## Ca7Rh20B14 (No. 69)
DFT-r2SCAN results
remark: +3.85 eV and +4.01 eV on other faces
E_ads(C) − E_ads(O) (r2SCAN): 3.231 eV

## Th3Ni3As4 (No. 220)
DFT-r2SCAN results
remark: +5.25 eV on another face
E_ads(C) − E_ads(O) (r2SCAN): 4.80 eV